Formula & Symmetry & Case & Method & Remark & Result \\
\hline
silicon & - & S–N defect pair (S$_\text{Si}$–N$_\text{i}$), charge 0, Cs symmetry, local vibrational mode: the highest of 3 & DFT (r2SCAN) & may depend on the cell's size and k-points & fraction of the mode's kinetic energy localized on the defect's N atom 0.82; squared amplitude of the normalized mass-weighted eigenvector on a Si atom 1.71 Å from the defect N 0.08; squared amplitude of the normalized mass-weighted eigenvector on a Si atom 1.74 Å from the defect N 0.06; squared amplitude of the normalized mass-weighted eigenvector on a Si atom 1.77 Å from the defect N 0.04; angle between ⟨111⟩ and the displacement of the defect N atom 10 deg \\
an O vacancy near the interface of SiO2 on GaN(1-100) & - & 4.5 Å into the amorphous SiO2 from interface 1, at a site bonded to 2 Si & hybrid DFT (HSE06) & one site in one model; a metastable level; not converged with the cell's size; this method missed its lab check; includes rebonding & mass-weighted structural difference between the equilibrium geometries in charge states +2 and +1 13.2 amu^½ Å \\
ordered Hf$_{0.5}$Zr$_{0.5}$O$_{2}$ & Pc & Al–F defect pair (Al$_\text{Zr}$–F$_\text{O}$), polar orthorhombic phase, Hf and Zr in alternate (001) planes, charge +1, spin 1/2, on the O site with 2 Hf and 1 Zr at a mean 2.11 Å, about C1 symmetry, nucleus: O with 1 Al at 1.97 Å, 1 Zr at 2.08 Å, 1 Hf at 2.23 Å and 1 O at 2.27 Å, 2.27 Å from the atom with the most spin & hybrid DFT (HSE06) & a lower, rearranged state exists & isotropic ¹⁷O hyperfine constant A$_{iso}$ -53.4 MHz; anisotropic ¹⁷O hyperfine coupling constant b (A∥ = a + 2b) -41.8 MHz; ¹⁷O nuclear quadrupole coupling e²Qq/h -3.20 MHz; η$_{EFG}$ 0.30; site spin magnetisation (Voronoi-cell integration) 0.251 electrons; l = 0 projected spin population in the atom's PAW sphere 0.008 electrons \\
α-cristobalite SiO$_{2}$(101) surface with 4.9 single silanol groups per nm² & - & band of the C-C stretch of CH2 bonded to two C (mixed with the rock of CH2 bonded to two C; wag of CH2 bonded to two C; the highest in wavenumber of 4 such; one mode per cell) at the reacting site after the step O-H* + Ir(EtCp)(cod) → O-Ir(cod)* + EtCpH (cod = 1,5-cyclooctadiene), cell area 1.6 nm² & r²SCAN+rVV10 & the product may have lower forms & avg. bond length (stretching bonds) 1.524 Å; Cartesian spring constant between the bonded atoms along the internuclear axis 17.6 eV/Å²; portion of the band attributable to the stated motion 27 % \\
amorphous-phase Na$_{2}$Si$_{2}$O$_{5}$ & - & one Ar atom & transition-state theory on r²SCAN on r²SCAN+rVV10 geometries & not checked against measurements; a learned potential made the glass; uncertain by an order of magnitude or more; a real film may be far more permeable & base-10 logarithm of the dilute-gas permeability P in mol/(m s Pa) at 25 °C, median across 5 cells -46.2; base-10 logarithm of the dilute-gas permeability P in mol/(m s Pa) at 200 °C, median across 5 cells -34.2; base-10 logarithm of the dilute-gas permeability P in mol/(m s Pa) at 400 °C, median across 5 cells -28.2 \\
decomposition of adsorbed SiHN(C(CH$_{3}$)(NCH$_{3}$))(CH$_{3}$) to adsorbed N,N'-dimethylacetamidinate and adsorbed SiH over Co(0001) & - & Me-amd: N,N'-dimethylacetamidinate & optB88-vdW//rev-vdW-DF2 & not checked against measurements & reaction energy at infinite separation of the adsorbed species -0.02 eV \\
tantalum metal & Im$\bar{3}$m & random distribution of Sn on the Ta sublattice, 12.0 for every 100 atomic sites of the perfect crystal & DFT (PBEsol) & - & r.m.s. atomic displacement √⟨u²⟩ relative to the lattice sites 0.09 Å; greatest principal strain in any simulation cell with respect to the perfect crystal of equal volume, uncertain by ≤2 points 0.5 % \\
gas-phase silylation reaction MoO$_{2}$F$_{2}$ + Si$_{2}$Cl$_{6}$ → MoO$_{2}$(SiCl$_{3}$)F + SiCl$_{3}$F & - & - & transition-state theory with Eckart tunneling on ωB97M-V//ωB97X-D3(BJ) & not checked against measurements & log10 k$_{HPL}$ at 100 °C (k in cm³/molecule/s) -42.7; log10 k$_{HPL}$ at 200 °C (k in cm³/molecule/s) -37.0; log10 k$_{HPL}$ at 300 °C (k in cm³/molecule/s) -33.2; log10 k$_{HPL}$ at 400 °C (k in cm³/molecule/s) -30.5 \\
amorphous mixed oxide of indium, gallium and zinc in the atomic proportions 3:1:1 & - & O atom (bonded to 2 Ga and 1 Zn at 1.82 to 1.99 Å), defect-free quenched configuration #6 & r²SCAN with semicore states & such values missed their lab check; a learned potential made the glass & C_Q(¹⁷O) 4.05 MHz \\
tetragonal STO & I4/mcm & vanadium-for-Ti substitution, M$_{tot}$ = 1 μ_B at q = 0, M$_{tot}$ = 2 μ_B at q = -1 & DFT (r2SCAN) & depends on the cell's size; may include a distortion of the host itself; such barriers missed their lab check, and real ones can be far lower & classical electron capture barrier at charge 0 from the configuration coordinate diagram 0.07 eV; Marcus electron-capture barrier, q = 0 0.06 eV; ΔE$_{b}$ for h⁺ capture (Marcus), initial charge state -1 0.65 eV \\
cleavage of the Ti–O bond by H$_{3}$PO$_{4}$ in water for the TiF$_{3}$-OTi(OH)$_{3}$ cluster model of TiO$_{2}$ & - & 3 additional explicit waters, etchant concentration 1 mol/L, via initial coordination of the entering group to the metal & ωB97M-V/C-PCM//B3LYP-D4 & this method missed its lab check; the metal has fewer neighbors than in many solids, so may react far more easily than its film; the metal may hold too few waters; ωB97M-V's barriers on metals are below measured ones; forms with a further bridge, which can be much lower, were left out & ΔG‡ at 25 °C (maximum rise in G from the reactants or any prior minimum) 52.3 kJ/mol; common logarithm of the transition-state theory (TST) rate per bond per second in 1 molar etchant at 25 °C 3.6 \\
(001)-(2×1) surface of Ge, clean away from the reaction site & - & reaction Cl* + H* → HCl(g) (recombinative desorption) at facing atoms of two dimer rows (Ge-Cl and Ge-H), 2.56 nm² surface cell & r²SCAN+rVV10 & this method missed its lab check on barriers & activation energy barrier (E$_{a}$) 1.38 eV; reverse activation energy from the adsorbed products 0.10 eV; energetic span δE, max(E$_{j}$ − E$_{i}$) with state j after state i, desorption included 1.64 eV \\